Simulation summary

* HfTi₂Au (P4/mmm, tetragonal): PET-OMat-S (machine-learned potential) modulus of rigidity (Hill average) 44.91 GPa, E_Hill 119.4 GPa, single-crystal elastic constant C11 190.4 GPa, single-crystal elastic constant C12 69.65 GPa, single-crystal elastic constant C13 108.5 GPa, single-crystal elastic constant C33 115.5 GPa
* Cd4HgS4Te (Imm2): PET-OMat-S (machine-learned potential) modulus of rigidity (Hill average) 15.50 GPa, E_Hill 41.97 GPa, Poisson's ratio νH in the Hill approximation 0.354, aggregate compressional wave velocity VP 3.585 km s⁻¹, polycrystalline transverse sound velocity 1.704 km s⁻¹, ΘD (elastic) 187.5 K